First-principles data

HISS predicts that the (010) surface of ScBi2AlO6 (space group P21/c) (11.2 Å film) has a theoretical smallest direct gap of 4.037 eV.

HISS+SOC predicts that In₄NPAs₂ (space group Pm) has a theoretical E_LUMO − E_HOMO of 0.088 eV.

r2SCAN+D4 predicts that a V_Sb (q = 0) center (site 1 of 3) in Ga₇P₂As₂Sb₃ (space group Cm) (42-atom host supercell, chemical potentials taken from the elemental phases) (remark: doubtful) has an E_f of 2.25 eV.

HSE06 hybrid DFT predicts that an Au_Ta center in Ta₂O₅ (space group Cmmm) (1 in every 8 substituted) (remark: doubtful: it includes the strain energy of another functional's geometry) has a substitutional energy of 13.61 eV.

TASK predicts that a Ga_Zn center in ZnPdLa₂O₆ (space group R-3) (1 in every 4 substituted) has a theoretical widest DOS gap near the Fermi level EF of 1.409 eV and a theoretical E_LUMO − E_HOMO of 0.000 eV.

HSE06 hybrid DFT predicts that a neutral Zn-on-Ni antisite in NiZnGa (space group P42/mmc) (24-atom cell) has a density of electronic states g(E) within roughly 0.4 eV on either side of the Fermi level of 0.267 states/eV per atom.

MACE-MPA-0 (machine-learned potential) gives a neutral Sc-on-Ru antisite (site 2 of 3) in Sc6Ru5Fe (space group Immm) (24-atom cell, from the pure elements) an E_f of 0.67 eV.

DFT-LDA gives a (11-20)-oriented surface of Zn₄HgS₂Te₃ (space group R3m) (slab thickness = 4.1 Å) an ionization potential (IP) of 5.76 eV.